First-principles data

With DFT (LDA), we obtain for the (110) surface of tetragonal HfTiCrN$_{3}$ in No. 107 (4.3 Å film) a WF of 2.89 eV.
Calculations on the (010) surface of orthorhombic Cu2GeSe3 in Imm2 (5.9 Å film) with DFT (PBE) yield an average distance from each atom to its closest neighbor of 2.370 angstrom, a z$_{max}$ − z$_{min}$ of the slab's atomic positions of 4.171 angstrom and a shortest interatomic distance d$_{min}$ of 2.365 angstrom.
Calculations on the (100) surface of tetragonal TiGeSb in No. 129 (9.2 Å film) with DFT (LDA) yield a WF of 4.31 eV.
Calculations on the (001) surface of thenardite (anhydrous sodium sulfate) in No. 70 (12.5 Å film) with MACE-MPA-0 (machine-learned potential) yield a surface energy γ of 0.34 J/m^2.